Formula; System; Method; Remark; Result
gas-phase reaction TaCl5 + HCOOH → Ta(HCOO)Cl4 + HCl; -; ωB97X-D3(BJ); -; "new Ta–O bond length in the first product 2.17 Å; Ta–O Mayer bond order in the first product (new bond) 1.14; Hirshfeld charge of Ta in the first product 0.64 e; H-Cl bond length in the second product (bond formed by the reaction) 1.28 Å; Mayer's bond order for the new hydrogen-chlorine bond in the second-listed product 0.99"
gaseous Ta(OEt)4⁺; singlet, cation of: tetraethoxotantalum; ωB97X-D3(BJ); -; "central atom–ligand distance d(Ta–O) 1.831 Å; smallest oxygen–tantalum–oxygen angle 109 °; maximum bond angle θ(O-Ta-O) 110 °"
gaseous TaOCl3⁻; doublet, anion of: trichlorooxotantalum; ωB97X-D3(BJ); -; "distance between the tantalum and oxygen atoms 1.726 Å; shortest distance from the central tantalum atom to a ligand chlorine atom 2.368 Å; center-to-ligand d_max(Ta–Cl) 2.402 Å; smallest chlorine–tantalum–chlorine angle 91 °; maximum bond angle θ(Cl-Ta-Cl) 115 °; minimum Cl-Ta-O angle 110 °"
gaseous Ta(OH)4; name: tetrahydroxotantalum; ωB97X-D3(BJ); -; "central atom–ligand distance d(Ta–O) 1.916 Å; smallest oxygen–tantalum–oxygen angle 94 °; maximum bond angle θ(O-Ta-O) 140 °"
gaseous Ta(OEt)2⁻; triplet, anion of: diethoxotantalum; ωB97X-D3(BJ); a ground state's spin is unsure; "central atom–ligand distance d(Ta–O) 1.922 Å; O–Ta–O valence angle 179 °"
gaseous Ta(OH)2; -; PBE0-D3(BJ); a ground state's spin is unsure; "d_Ta-O (central atom-ligand bond) 1.863 Å; intrinsic atomic orbital partial charge on the central tantalum 0.70 e; QTAIM atomic charge q(Ta) at the central atom 1.32 e"
first intermediate of Ta–O bond scission in TaO(OH)2-OTaO(OH)2 (Ta2O5 cluster model) by HF in water; "3 further explicit waters, etchant at 1 mol/L, a path on which the metal first binds the new group; at this point: with the bond whole and a new group other than water on the metal"; B3LYP-D4/C-PCM; -; "internuclear distance of the scissile Ta–O bond to the leaving group 1.923 Å; d(Ta–F) of the new bond 1.968 Å; angle between the newly bound group and the leaving group at the reaction center 91 °"